Computed values

Crystal & Symmetry & Method & Remark & E_f [eV per atom] \\
\hline
intermetallic Pd4In3Sn3 & No. 6 & OFR2 & doubtful: it includes the strain energy of another functional's geometry & -0.4 \\
intermetallic V2Os & No. 164 & DFT-PBEsol & - & -0.3 \\
intermetallic LaZr2Pb & No. 63 & hybrid DFT (HSE06) & - & -0.5 \\
ordered Sr2.5Ca0.5Mg2 & No. 123 & DFT (r2SCAN) & - & 0.0 \\